Computed values

the reaction SiCl3I* → SiCl2I* + Cl* on Mo/Si-terminated tetragonal MoSi2(110)
functional: optB88-vdW//rev-vdW-DF2
remark: the same calculation in rev-vdW-DF2 missed its lab check; the barrier may be too low, as DFT didn't follow the whole path
forward activation barrier from the adsorbed reactant: 0.31 eV
TS energy vs. gas-phase reactant: -2.01 eV

β-Si₃N₄(0001) surface with 6.0 NH₂/nm² and 6.0 NH/nm², reaction N-H* + Al(NMe2)3 → N-Al(NMe2)2* + HNMe2 (first ligand exchange), 1.50 nm² surface cell
functional: RPBE//r2SCAN+rVV10
remark: not checked against measurements
E(pre-reaction complex) − E(surface) − E(gas-phase reactant): 0.26 eV
E(separated products) − E(separated reactants): 0.22 eV
energy of reaction ΔE_r at the most favourable site studied (reactants and products both separated): 0.05 eV
net energy change for adsorption plus surface reaction, starting from separated reactants and excluding product desorption: -0.18 eV
energy change on desorption of the product molecule (adsorbed → gas): 0.40 eV

amorphous 2:1:1 indium-gallium-zinc oxide, In atom (bonded to 6 O; 3.43 Å from the defect) at an O vacancy holding one H (charge +1; as H on metal; the missing O was bonded to 1 In and 2 Ga; nearest metals Ga at 1.7 Å, Ga at 2.2 Å, In at 2.3 Å, In at 3.0 Å and Zn at 3.4 Å)
functional: HSE06 on r2SCAN geometries
remark: such values missed their lab check, which had only other elements; a learned potential made the glass
quadrupole coupling constant C_Q of ¹¹⁵In: -185 MHz

Au (space group Fm3̄m), Cl bound to a monovacancy
functional: PBEsol on rescaled r2SCAN geometries
remark: not checked against measurements; the small cell strains the interstitial, raising its energy
log₁₀ c_v for 50% Cl trapping at 100 °C (c_v in vacancies per host atom): -39.1
log₁₀ c_v for 50% Cl trapping at 400 °C (c_v in vacancies per host atom): -21.9
log₁₀ c_v for 50% Cl trapping at 800 °C (c_v in vacancies per host atom): -13.9